ZnCuPtSr (R3m) was studied in SG4, where its density of states within about 0.2 eV of the Fermi level equals 0.391 states/eV per atom and its mean Fermi velocity equals 6.126 10⁵ m/s.